First-principles data

ωB97M-V//r2SCAN+rVV10 gives XeF2 adsorbed on AlN(0001), with NH2 on three in four of the top Al atoms and NH3 on the rest (coverage 1.00 per nm², reacted: split into Xe (unbound), F (unbound) and F (on Al), 2 Xe-F bonds opened) (remark: not checked against measurements; the slab has an unscreened polarization field; other products may be lower) an energy of reactive adsorption from the gas phase, negative for exothermic adsorption of -4.61 eV.
r2SCAN+rVV10 gives HCl adsorbed on bare amorphous HfO2 (coverage 0.84 per nm², reacted: split into Cl (on Hf) and H (on O), 1 Cl-H bond opened) (remark: not checked against measurements; one small patch, and a learned potential made the glass; other products may be lower) an energy of reactive adsorption from the gas phase, negative for exothermic adsorption of -2.73 eV.